[strained cells' stresses (r2SCAN)] ordered W0.5Mo0.5Te2 (space group Pmma), temperature: 600, bands: hse06, carriers: holes, doping: 19: longitudinal modulus, as AMSET was given it = 57 GPa
[r2SCAN] LuScTe2Se2 (space group C2/c): volume = 27.3 Å³ per atom
[HSE06] BeSe (space group P6_3mc): volume = 17.1 Å³ per atom
[HSE06+D3] LaCu2AlTe4 (space group I-42m): volume = 25.8 Å³ per atom
[r2SCAN+rVV10] ordered Hf1.5Zr0.5BeGeTe (space group P-6m2): formation energy = -0.75 eV per atom
[r2SCAN] (100)-oriented B4Co6CuNi surface (space group Pm): surface energy = 2.76 J/m²
[r2SCAN+rVV10] (10-10)-oriented AsBeGaTe surface (space group P3m1): surface energy = 0.66 J/m²
[r2SCAN+rVV10] MgS7Ti4 (space group P-3m1) (remark: the magnetic order is undecided): magnetic moment = 0.00 μB per atom